compound; system; functional; remark; result
ML WS2/ML Al2Se3 vdW heterostructure (Al2Se3 in the polar α-In2Se3 phase); 2×2 on √3×√3 cells, rotated by 30°, the polar layer strained to fit, as the polar layer's dipole switches from away from WS2 to toward it; HSE06-D3(BJ) on r2SCAN+rVV10 geometries; not checked against measurements; "ΔE per unit area 0.64 meV/Å^2; change in the electrostatic potential jump across the slab (upper minus lower vacuum) 4.012 V"
ML MoSe2/ML Ga2Se3 vdW heterostructure (Ga2Se3 in the polar α-In2Se3 phase); 2×2 on √3×√3 cells, rotated by 30°, the polar layer strained to fit, as the polar layer's dipole switches from away from MoSe2 to toward it; r2SCAN+rVV10; not checked against measurements; "ΔE per unit area 0.88 meV/Å^2; change in the electrostatic potential jump across the slab (upper minus lower vacuum) 2.416 V; ΔVBO (MoSe2 VBM − polar-layer VBM) -1.175 eV; change in the mean on-site electrostatic potential of MoSe2 referenced to that of the polar layer 1.166 V"
monolayer H-MoTe2 on a polar monolayer of α-In2Se3-type Ga2S3; 1×1 on 1×1 cells, the polar layer strained to fit, as the polar layer's dipole switches from away from H-MoTe2 to toward it; HSE06-D3(BJ) on r2SCAN+rVV10 geometries; not checked against measurements; "ΔE per unit area 1.95 meV/Å^2; change in the electrostatic potential jump across the slab (upper minus lower vacuum) 3.305 V"
heterostructure of monolayer BN on polar monolayer CuBiP2Se6; √7×√7 on 1×1 cells, rotated by 19°, the polar layer strained to fit, as the polar layer's dipole switches from away from BN to toward it; r2SCAN+rVV10; not checked against measurements; "ΔE per unit area -0.80 meV/Å^2; change in the electrostatic potential jump across the slab (upper minus lower vacuum) 0.583 V; ΔVBO (BN VBM − polar-layer VBM) -0.269 eV; change in the mean on-site electrostatic potential of BN referenced to that of the polar layer 0.300 V"